r²SCAN+rVV10 predicts that Nb substituting for Mo in WMoSSe3 in P-6m2 (1 in 6) (remark: doubtful) has a net spin moment of the cell of 0.234 μB and a largest spin moment on one atom of 0.060 μB. HSE06 hybrid DFT predicts that Sc4InSeS2 in P2/m has a volume of 20 Å³/atom. HSEsol predicts that intermetallic TiPtGa in P6_3/mmc has a density of states within about 0.2 eV of the Fermi level of 0.352 states/eV per atom. r²SCAN+SOC predicts that a P-on-As substitution (site 1 of 3) in zirconium copper arsenide Zr2CuAs4 in P-4m2 (1 of 16 replaced) has a density of states within about 0.4 eV of the Fermi level of 0.233 states/eV per atom. r2SCAN meta-GGA predicts that a Na-on-Pb substitution in lead oxide PbO2 in Pnma (1 of 8 replaced) has a substitution energy of 4.6 eV. HSE06 hybrid DFT gives intermetallic BaAu2Sn in P6_3/mmc an energy of formation of -0.6 eV/atom. DFT (PBEsol) gives the hafnium gallium nitride Hf2GaN in R3m a density of states within about 0.4 eV of the Fermi level of 0.337 states/eV per atom. r2SCAN meta-GGA gives a Ru-on-Bi substitution in Bi2O2Se in I4/mmm (1 of 18 replaced) a lattice constant a of 3.886 Å, a lattice constant c of 12.41 Å and a change in volume per atom of 0.658 %. PET-OMat-S (machine-learned potential) gives the (010) surface of V3WRu2 in Cmmm (19.1 Å film) a surface energy of 2.8 J/m2. DFT (PBEsol) gives intermetallic NiCu3 in R-3m a bulk modulus of 184 GPa. DFT (PBEsol) predicts that CdHg6SeTe2S4 in Cm has a volume of 28 Å³/atom. rev-vdW-DF2 gives intermetallic BaMg6Ga4 in P-6m2 a density of states within about 0.4 eV of the Fermi level of 0.314 states/eV per atom.